DFT results

## parallel-plate capacitor of wurtzite-type Al0.67Sc0.33N(0001) with both W(110) plates grounded, 8 cation planes thick, ordered alloy with zigzag chains of the rarer cation, bcc W strained to fit the film, abrupt single-domain model, with 1 N added for each outermost cation at its top interface, polarized away from the top interface, at the interface that the polarization points toward
r²SCAN+rVV10 results
remark: not checked against measurements; an electrode reconstructed
areal density of contacts between scandium in the film and tungsten in the electrode: 18.1 per nm²
shortest distance from a film scandium atom to an electrode tungsten atom: 2.80 Å
average Sc–W contact length (Sc in the film, W in the electrode): 3.53 Å